First-principles data

[r²SCAN] trigonal Mg2RuGa6 [P-3m1]: Drude plasma frequency = 4.13 eV, r.m.s. Fermi speed = 6.46 ×10⁵ m/s, λ × ρ_0 = 20.0 ×10⁻¹⁶ Ω m², minimum plasma frequency = 3.92 eV, Drude plasma energy (maximum over directions) = 4.24 eV, ρλ along the most favorable axis = 19.4 ×10⁻¹⁶ Ω m²